Simulation summary

Sc2PO in R-3m
functional: DFT (r2SCAN)
unscreened intraband plasma energy: 4.73 eV
lowest principal unscreened plasma frequency: 4.40 eV
lowest-energy plasmon: 16.38 eV
interband absorption edge: 0.50 eV
fraction of incident sunlight absorbed by an opaque specimen: 53 %
VLT (10 nm film): 53 %

HfCl4 in P2/c
functional: r2SCAN+rVV10
electron DOS mass m_de: 5.0 m₀
N_C (300 K): 2.8e+20 per cm³
splitting between the lowest and second-lowest conduction bands: 0.00 eV
m_h*: 2.6 m₀
density of states effective mass of holes: 4.3 m₀
effective DOS N_v (T = 300 K): 2.2e+20 per cm³

V2Ni9Ge in P4/mmm
functional: DFT (r2SCAN)
DOS at E_F: 0.79 per eV per atom

NbCoRuRh in Pmmm
functional: DFT (r2SCAN)
bulk elastic modulus: 240 GPa